PBE+D3(BJ) gives ordered SnS₀.₅Se₁.₅ [P2₁/m] a volume of 24.9 Å³/atom. DFT-PBEsol gives CoAg [P6̄m2] a volume of 13.8 Å³/atom. WC gives ordered Sn₀.₅Ge₀.₅O₂ [Pmmm] a volume of 11.2 Å³/atom. vdW-DF-C09 gives NaCl-type SrTe a volume of 35.9 Å³/atom.